DFT (PBEsol) run on Ti2SnGeO8 in Cmm2 finished: average electron effective mass = 1.40 m0
mBJ run on potassium germanium iodide in R3m finished: average electron effective mass = 0.35 m0
SCAN run on rubidium hexafluorozirconate in P-3m1 finished: average electron effective mass = 3.52 m0
r2SCAN meta-GGA run on WMoS4 in R3m, +2.25% biaxial strain parallel to (0001), zero out-of-plane strain finished: average electron effective mass = 0.60 m0